Simulation summary

Q: What does r²SCAN+rVV10 give for CrAsS4 (space group C2/m)?
A: The exfoliation energy is 18.6 meV/Å², the exfoliation energy is 62 meV/atom, the exfoliation energy from a better stacking is 18.9 meV/Å² and the layer ionisation energy is 6.29 eV.

Task: estimate the r²SCAN+rVV10 result for rhodium triiodide (RhI3) (space group C2/m).
Answer: exfoliation energy 15.6 meV/Å², exfoliation energy 78 meV/atom and layer ionisation energy 5.87 eV

Q: What does r²SCAN+rVV10 give for LaHCl2 (space group R3m)?
A: The exfoliation energy is 11.8 meV/Å², the exfoliation energy is 42 meV/atom, the layer ionisation energy is 7.92 eV and the layer electron affinity is 3.19 eV.

Q: What does r²SCAN+rVV10 give for AcTlI (space group R-3m)?
A: The exfoliation energy is 11.6 meV/Å², the exfoliation energy is 39 meV/atom and the layer ionisation energy is 4.05 eV.

Task: estimate the r²SCAN+rVV10 result for Ta3NbS8 (space group R-3m).
Answer: exfoliation energy 21.8 meV/Å², exfoliation energy 71 meV/atom, exfoliation energy from a better stacking 23.5 meV/Å², layer states at Fermi level 0.52 per eV per atom and layer work function 5.23 eV

Q: What does r²SCAN+rVV10 give for HfP2S6 (space group R3)?
A: The exfoliation energy is 14.9 meV/Å², the exfoliation energy is 53 meV/atom and the layer ionisation energy is 6.77 eV.

Q: What does r²SCAN+rVV10 give for SnInSe3 (space group P-31m)?
A: The exfoliation energy is 15.4 meV/Å², the exfoliation energy is 61 meV/atom and the exfoliation energy from a better stacking is 18.7 meV/Å².

Task: estimate the r²SCAN+rVV10 result for CuAsBr (space group R-3m).
Answer: exfoliation energy 16.2 meV/Å², exfoliation energy 34 meV/atom, layer ionisation energy 5.85 eV, layer electron affinity 5.73 eV and layer thickness between outermost nuclei 7.98 Å

Task: estimate the r²SCAN+U+rVV10 result for vanadium(IV) carbonate (V(CO3)2) (space group P-1).
Answer: exfoliation energy 20.7 meV/Å², exfoliation energy 43 meV/atom, layer ionisation energy 7.34 eV and layer electron affinity 6.15 eV

Task: estimate the r²SCAN+rVV10 result for Mg2Ga2Te5 (space group P-3m1).
Answer: exfoliation energy 15.3 meV/Å², exfoliation energy 26 meV/atom and layer ionisation energy 4.73 eV

Task: estimate the r²SCAN+rVV10 result for gallium monotelluride (GaTe) (space group P-6m2).
Answer: exfoliation energy 14.8 meV/Å², exfoliation energy 53 meV/atom and layer ionisation energy 5.53 eV

Q: What does r²SCAN+rVV10 give for AsP3 (space group Pm)?
A: The exfoliation energy is 23.5 meV/Å², the exfoliation energy is 91 meV/atom, the exfoliation energy from a better stacking is 25.7 meV/Å², the layer step in vacuum level is 0.30 eV and the layer thickness between outermost nuclei is 2.22 Å.

Task: estimate the r²SCAN+rVV10 result for ZnNi2Ba2 (space group R-3m).
Answer: exfoliation energy 36.9 meV/Å², exfoliation energy 114 meV/atom, exfoliation energy from a better stacking 38.0 meV/Å², layer work function 2.51 eV and layer thickness between outermost nuclei 4.94 Å

Task: estimate the r²SCAN+rVV10 result for RhS4 (space group P2_1/c).
Answer: exfoliation energy 20.9 meV/Å², exfoliation energy 63 meV/atom, exfoliation energy from a better stacking 25.2 meV/Å², layer states at Fermi level 0.53 per eV per atom and layer work function 5.92 eV

Q: What does r²SCAN+rVV10 give for Li2MgSe2O6 (space group P-3)?
A: The exfoliation energy is 14.5 meV/Å², the exfoliation energy is 29 meV/atom, the exfoliation energy from a better stacking is 15.2 meV/Å² and the layer ionisation energy is 5.92 eV.

Q: What does r²SCAN+rVV10 give for caustic soda (NaOH) (space group Cmcm)?
A: The exfoliation energy is 19.4 meV/Å², the exfoliation energy is 36 meV/atom, the layer ionisation energy is 4.36 eV, the layer electron affinity is 0.94 eV and the layer thickness between outermost nuclei is 4.52 Å.

Q: What does r²SCAN+rVV10 give for TiAgPS5 (space group P-1)?
A: The exfoliation energy is 13.9 meV/Å², the exfoliation energy is 47 meV/atom, the layer ionisation energy is 6.35 eV and the layer electron affinity is 5.28 eV.

Task: estimate the r²SCAN+rVV10 result for IrPdTe4 (space group P2/m).
Answer: exfoliation energy 44.1 meV/Å², exfoliation energy 205 meV/atom, layer states at Fermi level 0.50 per eV per atom, layer work function 5.06 eV and layer thickness between outermost nuclei 2.95 Å

Task: estimate the r²SCAN+rVV10 result for GaGeCl (space group Cmcm).
Answer: exfoliation energy 14.2 meV/Å², exfoliation energy 38 meV/atom, layer ionisation energy 4.95 eV, layer electron affinity 4.12 eV and layer thickness between outermost nuclei 6.83 Å

Q: What does r²SCAN+rVV10 give for Zn(NO3)2·2H2O (space group P2_1/c)?
A: The exfoliation energy is 32.0 meV/Å², the exfoliation energy is 53 meV/atom, the exfoliation energy without relaxing the layer is 41.4 meV/Å² and the layer ionisation energy is 7.60 eV.

Task: estimate the r²SCAN+rVV10 result for LiC5H3O4N2·H2O (space group P1).
Answer: exfoliation energy 28.3 meV/Å², exfoliation energy 85 meV/atom, layer step in vacuum level 0.80 eV, layer thickness between outermost nuclei 2.83 Å and layer spacing in the crystal 3.04 Å

Task: estimate the r²SCAN+rVV10 result for MgC2S2O6F6 (space group R-3).
Answer: exfoliation energy 10.1 meV/Å², exfoliation energy 13 meV/atom, layer ionisation energy 8.33 eV and layer electron affinity 0.60 eV

Q: What does r²SCAN+U+rVV10 give for CrCl2F (space group Immm)?
A: The exfoliation energy is 13.9 meV/Å², the exfoliation energy is 45 meV/atom, the layer ionisation energy is 7.62 eV and the layer electron affinity is 5.05 eV.

Task: estimate the r²SCAN+rVV10 result for Hf2PSe2 (space group R-3m).
Answer: exfoliation energy 22.0 meV/Å², exfoliation energy 52 meV/atom, layer states at Fermi level 0.24 per eV per atom, layer work function 5.25 eV and layer thickness between outermost nuclei 6.19 Å